Simulation summary

Q: What does GFN1-xTB (tight binding) give for ordered Sn$_{0.5}$Ge$_{0.5}$C$_3$ (P$\bar{4}$2m, no. 111)?
A: The volume is 8.9 Å³ per atom.

Q: What does r²SCAN give for AlCWZr (P$\bar{6}$m2, no. 187)?
A: The lattice constant a is 3.146 Å, the lattice constant c is 13.97 Å, the density is 8.708 g/cm³ and the mean distance to the nearest neighbour is 2.359 Å.

Q: What does PET-MAD-S 1.6 (machine-learned potential) give for Cd$_2$O$_7$Sb$_2$ (C2/m, no. 12)?
A: The bulk modulus is 92 GPa.

Q: What does r²SCAN give for L12 Co$_3$Ti (Pm$\bar{3}$m, no. 221) (at 8 gigapascals) (remark: doubtful)?
A: The magnetic moment is 0.70 μB per atom.

Q: What does PET-OMat-S (machine-learned potential) give for CrMnSb2 (P-3m1)?
A: The formation energy is 0.03 eV per atom.

Q: What does GGA-PBE give for GaBP2 (R3m)?
A: The elastic constant C13 is 43.62 GPa, the elastic constant C33 is 266.3 GPa, the elastic constant C44 is 72.02 GPa, the Poisson's ratio (Hill average) is 0.197, the Vickers hardness (empirical estimate) is 11.77 GPa and the longitudinal speed of sound in a polycrystal is 7.498 km/s.

Q: What does GGA-PBEsol give for a free-standing 2D crystal of HfNbSe$_4$ (uniaxial strain ε$_{yy}$ = +0.5%, y in-plane and ⊥ shortest lattice vector)?
A: The lattice constant a is 3.544 Å, the lattice constant b is 6.205 Å, the mean distance to the nearest neighbour is 2.609 Å, the height between the outermost atoms is 3.261 Å, the shortest distance from Nb to its first shell of neighbours is 2.603 Å and the longest distance from Nb to its first shell of neighbours is 2.604 Å.

Task: estimate the LAK result for Ge$_2$LaPd$_2$ (I4/mmm, no. 139).
Answer: density of states within about 0.2 eV of the Fermi level 0.493 states/eV per atom

Task: estimate the PBEsol+U result for a sheet of MnBi2S4.
Answer: magnetic moment 0.71 μB per atom

Task: estimate the GGA-PBEsol result for KLiTa2O6 (R3).
Answer: formation energy -2.72 eV per atom

Task: estimate the GGA-PBE result for cubic CaNbO$_3$ (remark: doubtful).
Answer: density of states within about 0.2 eV of the Fermi level 0.238 states/eV per atom

Task: estimate the GGA-PBE result for CuMnSb (I$\bar{4}$m2, no. 119) (+2% uniaxial deformation along [001]).
Answer: magnetic moment 0.00 μB per atom

Task: estimate the GGA-PBEsol result for La2HgGeO6 (P4/mmm).
Answer: volume 13.6 Å³ per atom

Task: estimate the SevenNet-l3i5 (machine-learned potential) result for BaCaTi2O6 (Pm) (remark: doubtful; without LO-TO splitting).
Answer: highest zone-center phonon 765 cm⁻¹

Task: estimate the GGA-PBE result for WSnO4 (Cmmm).
Answer: density of states within about 0.2 eV of the Fermi level 0.420 states/eV per atom

Task: estimate the r2SCAN+rVV10 result for Ge$_2$Mn$_3$Ni$_3$ (R$\bar{3}$m, no. 166) (remark: doubtful: it includes the strain energy of another functional's geometry).
Answer: formation energy -0.09 eV per atom